Calculated properties

bare Si0.5Ge0.5(100) with buckled dimers (p(2×2)), etch step CH3F(g) → CH3 (on 1 Ge) + F (on 1 Si) (CH3F breaking its C-F bond), simulation box with 1.22 nm² in-plane area by r²SCAN+rVV10 (remark: not checked against measurements; one random arrangement of the alloy) => ΔE_ads prior to reaction (< 0 when bound) -0.45 eV, energy of the product state with respect to the non-interacting reactants -3.20 eV
Ru54Ta36C10 in amorphous form, melt-quenched, static structure by PBEsol + Kubo-Greenwood (remark: the same calculation in r2SCAN missed its lab check on glasses; a learned potential made the glass) => zero-temperature resistivity 141 uOhm cm
the gas-phase protolysis Rh(EtCp)(cod) + HCOOH → Rh(HCOO)(cod) + EtCpH, EtCpH: 1-ethylcyclopentadiene, cod: 1,5-cyclooctadiene by ωB97M-V//ωB97X-D3(BJ) (remark: this method missed its lab check on activation energies; part of the path wasn't followed, so the barrier may be higher) => enthalpy of activation at 298 K (singlet pathway, from separated reactants) 104.6 kJ/mol
N2H4* → 2 NH2* on F-precovered Ru(0001) (11.8 F/nm²), slab area 1.02 × 10⁻¹⁴ cm² per cell by r²SCAN+rVV10//rev-vdW-DF2 (remark: the same calculation in rev-vdW-DF2 missed its lab check on clean surfaces' barriers) => activation energy (E_a) relative to the adsorbed reactant state 1.76 eV, activation energy of the reverse reaction from the separately adsorbed products 1.73 eV, change in transition-state energy from the clean surface, with both energies relative to the gas 0.01 eV
hydroxylated α-Al2O3(1-102), with 4.1 terminal OH and 4.1 bridging OH per nm², after adsorbing 6.6 HF per nm², removal of one surface atom as AlF3(g), periodic surface cell, 1.22 nm² in area by RPBE//r²SCAN+rVV10 (remark: not checked against measurements; a rebuilt layer, which a real surface needn't reach; an upper bound; the starting surface has a lower form) => removal energy of the most easily removed site found, with surface species providing any ligands 3.60 eV
clean (110) surface of GaAs following HBr adsorption to a coverage of 8.9 molecules/nm², reaction HBr(g) → HBr(surface, split or whole), periodic surface cell, 1.35 nm² in area by HSE06//r²SCAN+rVV10 (remark: r2SCAN+rVV10 missed its lab check on metals; a rebuilt layer, which a real surface needn't reach) => integral reaction energy at this coverage, averaged from zero coverage -0.85 eV, ΔE_r averaged over the coverage interval starting at 6.7 nm⁻² and ending at this coverage -0.55 eV
B diffusion along the coincidence interface of Mo(110) with Ti-terminated TiN(111), matched at 14:13 surface cells, rotated by 0.8°, TiN strained by 0.2% and -2.7% by r²SCAN (remark: this method missed its lab check; an idealized interface) => relative energy of substitutional B, referenced to the most stable B state there 1.48 eV, interstitial B energy relative to the most stable B site there 0.00 eV
amorphous indium zinc oxide with an atomic In:Zn ratio of 2:1, O atom (neighbours In at 2.03 Å (which has 6 O), In at 2.07 Å (6 O), In at 2.13 Å (6 O)), defect-free quenched configuration #1, spectral broadening 1 eV, measured ZnO peak used as the energy calibration standard by r²SCAN with a full core hole (remark: not checked against measurements; a learned potential made the glass) => O K-edge XANES peak height (absolute cross section, peak 1 of 3) 1.02 Mb, maximum cross-section σ_max of O K-edge absorption peak 2 of 3 0.70 Mb, oxygen K-edge X-ray absorption cross section at peak 3 of 3 0.56 Mb